Calculations on Li2NaN9 [C2/m] with vdW-DF2 yield a hole mass (harmonic mean over directions) of 2.151 m_e, a highest zone-centre vibration of the computed cell of 2153 cm⁻¹ and an energy of mixing from NaN3 and LiN3 in the R-3m structure of 6.991 meV/atom. With WC, we obtain for Mg3Ba3Sb2AsH3 [R3] a hole mass (harmonic mean over directions) of 0.422 m_e and an energy of mixing from BaMgAsH and BaMgSbH in the P3m1 structure of 2.292 meV/atom. Calculations on ZrGeO4 [Cmmm] with GGA-PBEsol yield a hole mass (harmonic mean over directions) of 1.696 m_e, a shear modulus (Hill average) of 107.5 GPa, a Young's modulus (Hill average) of 277.1 GPa, a Poisson's ratio (Hill average) of 0.288 and a longitudinal speed of sound in a polycrystal of 7.983 km/s. Calculations on PdCsO6I [P312] with GGA-PBEsol (remark: doubtful) yield a hole mass (harmonic mean over directions) of 5.151 m_e. Calculations on KCsSe [R-3m] with r²SCAN (remark: doubtful) yield a hole mass (harmonic mean over directions) of 3.437 m_e. With r²SCAN, we obtain for CdGaAsS [R3m] a hole mass (harmonic mean over directions) of 0.148 m_e, a shear modulus (Hill average) of 31.02 GPa, a Young's modulus (Hill average) of 80.51 GPa, an elastic constant C11 of 112.0 GPa and an elastic constant C12 of 42.15 GPa. Calculations on PbInScBr6 [P312] with GGA-PBEsol yield a hole mass (harmonic mean over directions) of 1.457 m_e, a shear modulus (Hill average) of 4.88 GPa, a Young's modulus (Hill average) of 13.31 GPa, an elastic constant C11 of 30.15 GPa and an elastic constant C12 of 21.53 GPa. Calculations on CuRb5O2Te [P4/mmm] with HISS (remark: doubtful) yield a hole mass (harmonic mean over directions) of 2.432 m_e. With GGA-PBEsol, we obtain for TaKP2 [I-42d] a hole mass (harmonic mean over directions) of 0.560 m_e. With mBEEF, we obtain for ZnAlInTiO6 [R3] a hole mass (harmonic mean over directions) of 1.763 m_e. With GGA-PBEsol, we obtain for HfSi2Ge3N8 [C2/m] a hole mass (harmonic mean over directions) of 0.479 m_e, a shear modulus (Hill average) of 154.3 GPa, a Young's modulus (Hill average) of 379.0 GPa, a highest zone-centre vibration of the computed cell of 868.8 cm⁻¹, an energy of mixing from Si3Ge3N8 and Hf3Ge3N8 in the R-3m structure of 110.4 meV/atom and a Poisson's ratio (Hill average) of 0.228. With r²SCAN, we obtain for SbAsN6 [R3] a hole mass (harmonic mean over directions) of 0.512 m_e. Calculations on GaIn2Sc3N6 [P2/m] with GGA-PBEsol yield a hole mass (harmonic mean over directions) of 0.523 m_e, a shear modulus (Hill average) of 124.5 GPa, a Young's modulus (Hill average) of 308.6 GPa, a Poisson's ratio (Hill average) of 0.240 and a longitudinal speed of sound in a polycrystal of 7.610 km/s. With GGA-PBEsol, we obtain for Na4SiCN4 [C2/m] (remark: doubtful) a hole mass (harmonic mean over directions) of 2.300 m_e. With GGA-PBEsol, we obtain for MgBa2Cl6 [P-62m] a hole mass (harmonic mean over directions) of 1.193 m_e, a shear modulus (Hill average) of 11.89 GPa, a Young's modulus (Hill average) of 32.63 GPa, an elastic constant C11 of 64.49 GPa and an elastic constant C12 of 33.02 GPa. With GGA-PBEsol, we obtain for TaCu3S3Te [R3m] a hole mass (harmonic mean over directions) of 0.570 m_e, a shear modulus (Hill average) of 28.50 GPa, a Young's modulus (Hill average) of 70.61 GPa, an elastic constant C11 of 77.69 GPa and an elastic constant C12 of 22.40 GPa. Calculations on AgLuCs2Br6 [Fm-3m] with GGA-PBEsol yield a hole mass (harmonic mean over directions) of 0.609 m_e, a shear modulus (Hill average) of 9.75 GPa, a Young's modulus (Hill average) of 26.10 GPa, an elastic constant C11 of 42.63 GPa and an elastic constant C12 of 19.15 GPa. Calculations on Zn5HgSe6 [C222] with r²SCAN yield a hole mass (harmonic mean over directions) of 0.289 m_e. With GGA-PBEsol, we obtain for AgAlGeSe4 [I-4] a hole mass (harmonic mean over directions) of 0.295 m_e, a shear modulus (Hill average) of 19.42 GPa, a Young's modulus (Hill average) of 49.47 GPa, an elastic constant C11 of 51.97 GPa, an elastic constant C12 of 23.81 GPa and an elastic constant C13 of 31.10 GPa. Calculations on Cu3PS4 [I-42m] with GGA-PBEsol yield a hole mass (harmonic mean over directions) of 0.390 m_e, a shear modulus (Hill average) of 37.40 GPa, a Young's modulus (Hill average) of 99.16 GPa, an elastic constant C11 of 127.4 GPa and an elastic constant C12 of 76.82 GPa. Calculations on Al2AgNaS4 [I-4] with vdW-DF3-opt2 yield a hole mass (harmonic mean over directions) of 1.767 m_e. With MS1, we obtain for AlGaSrTe4 [P4/nbm] a hole mass (harmonic mean over directions) of 0.314 m_e. Calculations on GaIn3Se2S2 [R3m] with MGGAC yield a hole mass (harmonic mean over directions) of 0.438 m_e. Calculations on KCs3H4O4 [P1] with GGA-PBEsol (remark: doubtful: it relaxed to a cell whose proportions differ from the given one's by over 8%) yield a hole mass (harmonic mean over directions) of 2.200 m_e, a shear modulus (Hill average) of 11.17 GPa, a Young's modulus (Hill average) of 28.97 GPa, a highest zone-centre vibration of the computed cell of 3326 cm⁻¹, an energy of mixing from KHO and CsHO in the Cmc21 structure of 13.78 meV/atom and a Poisson's ratio (Hill average) of 0.297.